DFT results

Q: What does PBE+D3 give for cubic GaP?
A: The aggregate compressional wave velocity VP is 5.994 km s⁻¹, the isotropic aggregate VS is 3.534 km s⁻¹ and the Debye characteristic temperature from elastic data is 423.9 K.
When it is measured, the longitudinal speed of sound is 6.3 km/s, the transverse speed of sound is 3.75 km/s and the Debye temperature is 446 K (sphalerite).